Q: What does WC give for a slab cut parallel to the (100) plane of Au₅Cu (around 10 Å in thickness) (remark: doubtful)?
A: The density of states N(E) averaged over approximately E_F ± 0.2 eV is 0.338 states/eV per atom.